Computed values

amorphous Si3N4 with 4.3 F and 4.3 NH per nm², band of the N-H stretch of hydrogen-bonded NH bonded to two Si (one mode per cell), 1.2 nm² cell by PBEsol (remark: not checked against measurements; one small patch, and a learned potential made the glass; rough, from few k-points) => infrared intensity (per cell, summed over both in-plane directions) 62 km/mol
scandium trialuminide (Al3Sc) (Pm-3m), point defect Ge_Sc, rich limits from the elemental reference phases or the onset of spontaneous vacancy formation, neglecting secondary compound phases by RPBE on r²SCAN geometries (remark: not checked against measurements) => solution energy (Al-rich, Ge from bulk Ge) 1.21 eV, solution energy (Sc-rich, Ge from bulk Ge) 2.96 eV
hexagonal La2O3 (P-3m1), interstitial H, charge 0, spin 1/2, about D3d symmetry, nucleus: O with 4 La at 2.35 to 2.44 Å and 1 H at 2.47 Å, 2.47 Å from the atom with the most spin, mean of 6 alike by r²SCAN on HSE06 geometries (remark: this charge is never the stable one; in a test radical the isotropic part was over 25% off the all-electron value) => isotropic ¹⁷O hyperfine coupling a -14.0 MHz, axial ¹⁷O hyperfine coupling b (A∥ = a + 2b) -10.1 MHz
P21/c monoclinic phase of HfO2 with Ca dopants at 9.38% of cation sites and charge-neutralizing O vacancies at 4.69% of sites, fully relaxed, single Hf29Ca3O61 SQS by r²SCAN+rVV10 => density 9.348 g/cm³, effective polar phonon frequency 340 cm-1